{"compound": "SbVC2", "space_group": "R3m", "method": "HSE06", "calculated bandgap energy [eV]": 0.3}